Calculated properties

According to rVV10, ZrHf2SSe5 (P3m1) (-1.5% uniaxial strain along [11-20]) has an energy relative to the unstrained structure of 1.958 meV atom⁻¹ and a longitudinal stress in uniaxial tension (+) or compression (−) of -1.666 GPa.
According to r²SCAN, Sc$_{4}$AsP$_{2}$Te (Cmmm) has a ΔH$_{f}$ of -1.58 eV atom⁻¹.
At the HSE06 level, Sr2SiO4 (P21/m) (remark: doubtful) shows a harmonic average of the effective mass of holes over crystal directions of 3.145 m₀.
At the HSE06 level, Nb2VSi2 (P4/mbm) (remark: doubtful: it includes the strain energy of another functional's geometry) shows a ΔH$_{f}$ of -0.73 eV atom⁻¹.
According to HSE06, TiSe (P63/mmc) (+1% uniaxial strain along [0001]) has a calculated band-gap energy of 0.00 eV.
According to GGA-PBEsol, In$_{5}$GaAs$_{2}$Sb$_{4}$ (C2) (+3% biaxial strain in the (001) plane) has a volume per atom of 32.4 Å3/atom.
At the r²SCAN level, Ag$_{3}$Pd (I4/mmm) (on the lattice of Ag3Cu) shows a mean NN distance of 2.819 angstrom and a ⟨d⟩ from the Pd site to its 12 NNs of 2.822 angstrom.
At the PET-OMAD-S (machine-learned potential) level, Nb$_{2}$TaMo (Pmmm) shows a polycrystalline shear modulus in the Voigt-Reuss-Hill approximation of 33.18 GPa, a Young's modulus E in the Hill approximation of 93.69 GPa, a Hill-averaged Poisson ratio of 0.412, a longitudinal sound velocity v$_{l}$ (polycrystalline) of 4.413 km s⁻¹, a polycrystalline transverse sound velocity of 1.709 km s⁻¹ and an elastic Debye temperature θ$_{D}$ of 224.8 K.
At the r2SCAN+rVV10 level, Ge$_{2}$S$_{3}$ (C2/m) (remark: without LO-TO splitting) shows a highest phonon wavenumber at q = 0 (without LO–TO splitting) of 354 cm⁻¹.
According to r²SCAN, cadmium thioindate (I$\bar{4}$2m) (+1.5% shear strain between [001] and [100]) has an energy relative to the unstrained structure of 0.386 meV atom⁻¹ and a shear stress of 0.319 GPa.
At the SCAN level, clausthalite (lead monoselenide) (+5.4% shear strain between [001] and [110]) shows an energy relative to the unstrained structure of 4.892 meV atom⁻¹ and a shear stress of 0.990 GPa.
According to rVV10+SOC, AgCo$_{7}$ (P4/mmm) has an electronic density of states near the Fermi level (within about 0.2 eV) of 1.180 states/eV per atom, a largest atomic spin magnetic moment of 1.665 μB and a maximum absolute m$_{orb}$ over all atomic sites of 0.084 μB.
At the LDA level, IrPdSi2 (Pmn21) shows a calculated band-gap energy of 0.00 eV.
At the AM05 level, LiLa2FeO6 (R-3) (remark: not the ground state) shows a largest atomic spin magnetic moment of 2.321 μB.
At the PET-OMAD-S (machine-learned potential) level, Ca$_{2}$Pt$_{3}$Ag (R$\bar{3}$m) shows a ΔH$_{f}$ of -0.75 eV atom⁻¹.
According to GGA-PBEsol, Ge3C (P3m1) has an elastic stiffness coefficient c$_{13}$ of 54.94 GPa, an elastic stiffness coefficient c$_{33}$ of 230.2 GPa, an elastic stiffness coefficient c$_{44}$ of 50.15 GPa, a ρ × λ (directional average) of 23.83 10⁻¹⁶ Ω m², a resistivity–mean free path product in the basal plane of 19.23 10⁻¹⁶ Ω m² and a Hill-averaged Poisson ratio of 0.276.
According to GGA-PBEsol, B4AlSb3As2 (Imm2) (+1.5% uniaxial strain along [001]) has an electronic density of states near the Fermi level (within about 0.2 eV) of 0.099 states/eV per atom, an energy relative to the unstrained structure of 1.599 meV atom⁻¹ and a longitudinal stress in uniaxial tension (+) or compression (−) of 1.937 GPa.
At the r²SCAN level, AgAlTe2 (I-42d) (+1.6% uniaxial strain along [110], other dimensions held) shows a static k value of 9.6.
At the HSE06 level, MoTaW$_{4}$ (Cmmm) shows a volume per atom of 16.1 Å3/atom.
At the SevenNet-l3i5 (machine-learned potential) level, YRu$_{2}$Ga$_{2}$B (P4/mmm) shows a ΔH$_{f}$ of -0.58 eV atom⁻¹.
According to GGA-PBEsol, Rb$_{2}$Sc$_{2}$F$_{4}$Br$_{3}$Cl (I4mm) (-1.5% biaxial strain in the (001) plane) has a volume per atom of 23.7 Å3/atom.
At the GGA-PBEsol level, TlPbTeBr (R3m) (on the lattice of TlPbTeCl) (remark: doubtful) shows a static k value of 26.5.
According to PET-MAD-S 1.6 (machine-learned potential), cesium bromodichloride (R$\bar{3}$m) has a volume per atom of 33.6 Å3/atom.
At the HSE06 level, Rh$_{2}$CuSn (Fm$\bar{3}$m) (on the lattice of Rh2CuGe) (remark: without LO-TO splitting) shows a highest phonon wavenumber at q = 0 (without LO–TO splitting) of 268 cm⁻¹.